Compound; System; Theory; Remark; Result
Si0.5Ge0.5(100)-(2×1), with one H on each dimer atom; reaction Si-H* + HfCp(NMe2)3 → Si-NMe2* + HfH(C5H5)(NMe2)2 (HfCp(NMe2)3 = (cyclopentadienyl)tris(dimethylamido)hafnium), 1.22 nm² cell, gas at 10 Pa; transition-state theory on optB88-vdW//r2SCAN+rVV10; "r2SCAN+rVV10 missed its lab check on sticking probabilities; one random arrangement of the alloy; with estimated vibrations"; decadic logarithm of the rate coefficient in s⁻¹ for reaction out of the adsorbed state at 250 °C 3.5
bare TiN(100); "Mo(CO)6 adsorbed on a full inhibitor layer of hexafluoroacetylacetone (enol) (bound by Hhfac → C5HO2F6* + ½ H2; 2.8 per nm²), less one molecule per cell,, 1.78 nm² cell, gas at 10 Pa"; transition-state theory on r2SCAN+rVV10; "not checked against measurements; its electronic state is in doubt; with estimated vibrations"; log10(θ) at adsorption-desorption equilibrium for the intact molecule, 250 °C, reactions ignored -7.0
amorphous HfO2 with 6.7 OH per nm²; "reaction [C6H6N]* + GaCl3 → Cl* + [C6H6N]GaCl2 at a full inhibitor layer of aniline (bound by aniline + OH* → C6H6N* + H2O; 4.2 per nm²), 1.19 nm² cell"; rev-vdW-DF2//r2SCAN+rVV10; "not checked against measurements; one patch of a glass that a learned potential made"; overall energy change of reaction from isolated reactants to isolated products -0.15 eV
amorphous SiO2 film surface with an areal OH density of 4.1/nm²; "reaction O-H* + HfCl4 → O-HfCl3* + HCl at a full inhibitor layer of (dimethylamino)dimethyl(3,3,3-trifluoropropyl)silane (bound by SiMe2(C2H4CF3)(NMe2) + H* → SiC5H10F3* + C2H7N; 2.1 per nm²), 1.45 nm² periodic slab model"; ωB97M-V//r2SCAN+rVV10; "not checked against measurements; one patch of a glass that a learned potential made; the slab has a lower form"; "transition-state energy relative to the separated reactants 0.13 eV; activation barrier relative to the adsorbed state 0.95 eV; ΔETS, inhibited minus uninhibited surface, each at its best site 0.85 eV; E(adsorbed products) − E(separated reactants) -0.19 eV; overall energy change of reaction from isolated reactants to isolated products 0.02 eV"
W (110), bare; "pentakis(dimethylamido)tantalum adsorbed on a full inhibitor layer of butanethiol (bound by BuSH → C4H9S* + ½ H2; 6.1 per nm²), less one molecule per cell,, supercell area 1.48 nm², p_gas = 10 Pa"; transition-state theory on optB88-vdW//r2SCAN+rVV10; "not checked against measurements; the reference layer relaxed to a lower form; with estimated vibrations"; log10(θ) at adsorption-desorption equilibrium for the intact molecule, 250 °C, reactions ignored -8.0
Ru (0001), bare; "reaction [C6H5FN]* + Ru(tmm)(CO)3 → [C6H5FN]Ru(tmm)(CO)2* + CO (Ru(tmm)(CO)3 = tricarbonyl(trimethylenemethane)ruthenium) at a full inhibitor layer of FC6H4NH2 (bound by FC6H4NH2 → C6H5NF* + ½ H2; 2.5 per nm²), less one molecule per cell,, supercell area 1.57 nm², p_gas = 10 Pa"; transition-state theory on optB88-vdW//r2SCAN+rVV10; "not checked against measurements; from a constrained structure, not a true saddle; with estimated vibrations"; "log10 of the net rate per site in s⁻¹ at 150 °C, ignoring competing reactions -9.1; log10 of the net rate per site in s⁻¹ at 250 °C, ignoring competing reactions -7.6; log10 of the net rate per site in s⁻¹ at 350 °C, ignoring competing reactions -6.6"
Cu (111), bare; "reaction Ru(tmm)(CO)3 → Ru(tmm)(CO)2* + CO* (Ru(tmm)(CO)3 = tricarbonyl(trimethylenemethane)ruthenium) at a full inhibitor layer of butanoic acid (bound by nPrCOOH → C4H7O2* + ½ H2; 6.1 per nm²), 1.48 nm² periodic slab model"; r2SCAN+rVV10; "a surface atom is drawn up, over an unknown barrier; an unconfirmed saddle; the inhibitors move aside, over an unknown barrier"; "dTS(Ru–C), reacting atoms 2.69 Å; dTS(C–Cu), reacting atoms 1.82 Å"
a-Si3N4 slab terminated by NH2 (4.3 nm⁻²) and NH (4.3 nm⁻²); reaction N-H* + Ru(EtCp)(NC4H4) → N-Ru(NC4H4)* + EtCpH (Ru(EtCp)(NC4H4) = (ethylcyclopentadienyl)(pyrrolyl)ruthenium), supercell area 1.16 nm², p_gas = 10 Pa; transition-state theory on optB88-vdW//r2SCAN+rVV10; "r2SCAN+rVV10 missed its lab check on sticking probabilities; its edge-sharing tetrahedra may be unusually reactive; one patch of a glass that a learned potential made; the slab has a lower form"; decadic logarithm of the rate coefficient in s⁻¹ for reaction out of the adsorbed state at 250 °C -3.6
(0001) surface of wurtzite CoO bearing 5.7 bridging OH groups per square nanometre, representing cobalt native oxide; "reaction O-H* + Ru(tmm)(CO)3 → O-Ru(CO)3(tmm·H)* (Ru(tmm)(CO)3 = tricarbonyl(trimethylenemethane)ruthenium) at a full inhibitor layer of butanethiol (bound by BuSH + OH* → C4H9S* + H2O; 5.7 per nm²), less one molecule per cell,, supercell area 1.40 nm², p_gas = 10 Pa"; transition-state theory on optB88-vdW//r2SCAN+rVV10; "not checked against measurements; a higher saddle may lie on the way; from a constrained structure, not a true saddle; other bonds change too; this method nearly closes the oxide's gap; with estimated vibrations"; log kb (base 10, backward reaction, s⁻¹) at 250 °C -2.0
amorphous Al2O3 surface with 7.2 F atoms per nm²; reaction F* + MoCl5 → Cl* + MoFCl4, supercell area 1.11 nm², p_gas = 10 Pa; transition-state theory on rev-vdW-DF2//r2SCAN+rVV10; "not checked against measurements; one patch of a glass that a learned potential made; other bonds change too; the slab has a lower form; with estimated vibrations"; "Arrhenius activation energy for desorption of the gaseous product at 250 °C 2.38 eV; log10 of the rate coefficient for desorption of the gaseous product in s⁻¹ at 250 °C -5.8"